Computed values

When Ga2 Pd7 Sc1 (I4/mmm) is calculated with r2SCAN, the atomic volume is 16.1 Å^3/atom.
When Bi substituting for Ge in SrMg6Ge2 (P4/mmm) (1 in 8) is calculated with HSE06, the substitution energy is 0.04 eV.
When the neutral antimony vacancy in K2 Na1 O4 Sb1 (I4̄) (32-atom simulation cell) is calculated with HSE06 (remark: doubtful), the calculated width of the largest electronic gap close to E_F is 1.707 eV.
We ran PBEsol+DMFT on the (001) facet of Fe3 Pd1 Pt2 (P2/m) (thickness t = 6.5 Å) and found that its largest local d moment surviving at long times in the paramagnet is 2.850 μ_B and its max. d-shell μ_inst is 2.983 μ_B.
When the (100) facet of Mg1 Pd8 (I4/mmm) (thickness t = 8.2 Å) is calculated with r2SCAN, the work function Φ is 4.59 eV.
We ran HSE06 on the (101) facet of Ru5 Si4 Ti1 (P4/mmm) (thickness t = 8.6 Å) (remark: doubtful: it includes the strain energy of another functional's geometry) and found that its specific surface energy is 2.84 J/m^2.
We ran r2SCAN on the (001) facet of indium orthovanadate-V (thickness t = 4.9 Å) and found that its specific surface energy is 0.80 J/m^2.
We ran HSE06 on In1 La1 Pd1 Pt1 (R3m) and found that its N(E) within ~0.4 eV of E_F is 0.421 states/eV per atom.
We ran r²SCAN+SOC on cadmium at the gold position in Au2 Ni1 Sc3 (P4/mmm) (1-in-8 replacement) and found that its N(E) within ~0.4 eV of E_F is 0.689 states/eV per atom.
We ran PBEsol on C1 Ga1 V3 (Cmcm) and found that its lowest Γ-point phonon frequency excluding acoustic modes (imaginary reported as negative) is 132.5 1/cm.
When a neutral In vacancy (site 4 of 5) in In5Ga2P5As2 (Imm2) (28-atom cell, from the pure elements) is calculated with HSE06 (remark: doubtful: it includes the strain energy of another functional's geometry), the energy of formation is 5.18 eV.
We ran r2SCAN on Co1 Cr7 Mo2 Sc2 (P2₁) (intermediate pair) and found that its shortest Co–Co distance is 4.187 angstrom.
We ran PBEsol on the (100) facet of Mg1 Se3 Zn2 (I4̄m2) (thickness t = 4.0 Å) and found that its ionization potential is 5.97 eV.
When HfZr7S4 (Cm) is calculated with r2SCAN, the formation energy referenced to the P63/mmc phases of Hf₂S and Zr₂S is 0.420 meV per atom.
We ran rMS-RPBEl on boron at the carbon position (site 4 of 5) in C5 Nb1 Si3 W1 (P3m1) (1-in-20 replacement) and found that its N(E) within ~0.4 eV of E_F is 0.285 states/eV per atom.
We ran r2SCAN on lead at the tin position (site 1 of 5) in Ge2 Si5 Sn5 (P1) (1-in-10 replacement) and found that its substitution energy is 0.51 eV.
We ran PBEsol on zirconium on a lattice site (12-fold site) in A15 wolfram (1-in-32 replacement) and found that its N(E) within ~0.4 eV of E_F is 0.481 states/eV per atom.
We ran WC on ScPdGa (P-62m) (remark: doubtful: it includes the strain energy of another functional's geometry) and found that its E_f is -0.89 eV per atom.
When a neutral N interstitial in Ti6N5 (C2/m) (33-atom cell) is calculated with SCAN, the N(E) within ~0.4 eV of E_F is 0.411 states/eV per atom.
We ran PET-OMat-S (machine-learned potential) on Fe substituting for Ru in RuAl6 (Cmcm) (1 in 4) and found that its substitution energy is 0.82 eV.
When Ga6Al2P3As5 (Pm) is calculated with GW (G0W0@HSE06), the calculated width of the largest electronic gap close to E_F is 1.902 eV and the calculated E_gap (HOMO-LUMO) is 1.902 eV.
When a (112̄0) slab of Co1 Cu1 H6 K2 (thickness: approx. 11 Å, indexing: ordered cell, substitution: Br for outermost H) is calculated with LDA, the EA is 5.09 eV.
We ran PBEsol on Ge4 Mo1 Ru3 (R3) and found that its N(E) within ~0.4 eV of E_F is 0.638 states/eV per atom and its formation energy referenced to the P213 phases of RuGe and MoGe is 20.08 meV per atom.
When antimony at the tellurium position (site 1 of 2) in ordered Cd₀.₂₅Zn₀.₇₅S₀.₅Te₀.₅ (P3m1) (1-in-8 replacement) is calculated with HSE06 (remark: doubtful: it includes the strain energy of another functional's geometry), the substitution energy is 1.76 eV.
We ran optB86b-vdW on Hf8C4N3 (C2/m) and found that its N(E) within ~0.4 eV of E_F is 0.246 states/eV per atom.
When the (112̄0) facet of Al2 Si2 Yb1 (P3̄m1) (thickness t = 12.4 Å) is calculated with r2SCAN, the calculated E_g is 0.00 eV.
We ran r2SCAN on lead at the antimony position in stephanite (Ag₅SbS₄) (1-in-4 replacement) and found that its a is 7.784 angstrom, its unit cell dimension b is 12.52 angstrom, its lattice parameter c is 8.710 angstrom, its ⟨d_NN⟩ (dopant site, 3-fold coordination) is 2.686 angstrom and its relative variation of the volume per atom is -0.128 %.
When Hf substituting for La in La2Ru3Ni (R-3m) (1 in 8) is calculated with HSE06, the substitution energy is -0.05 eV.
When the (010) surface of Sc5MoN6 (C2/m) (4.7 Å film) is calculated with HSE06 (remark: doubtful: it includes the strain energy of another functional's geometry), the specific surface energy is 2.94 J/m^2.
We ran HSE06 on Ag2 Pd3 Sn1 (C2/m) and found that its N(E) within ~0.4 eV of E_F is 0.241 states/eV per atom.
We ran PBEsol on Ca1 Ir2 Zn4 (I4/mmm) and found that its E_f is -0.28 eV per atom.
When Mo1 S12 W1 Y5 (C2) is calculated with LDA (remark: doubtful: it includes the strain energy of another functional's geometry), the E_f is -1.76 eV per atom.